Calculated properties

amorphous In-Ga-Zn oxide (In:Ga:Zn = 1:1:4), Zn atom (bonded to 4 O; 2.55 Å from the defect) at interstitial H (charge -1; as a hydroxyl; nearest metals Zn at 2.5 Å, In at 2.5 Å, Zn at 2.6 Å, Zn at 2.6 Å and In at 2.7 Å) by HSE06 on r2SCAN geometries (remark: such values missed their lab check; a learned potential made the glass; it may ionize in a larger cell; metals trap two of the electrons, and in HSE06 such forms are almost never as stable as charge +1; includes a lasting rearrangement of the glass) → ⁶⁷Zn quadrupole coupling C_Q (eQV_zz/h) 14.6 MHz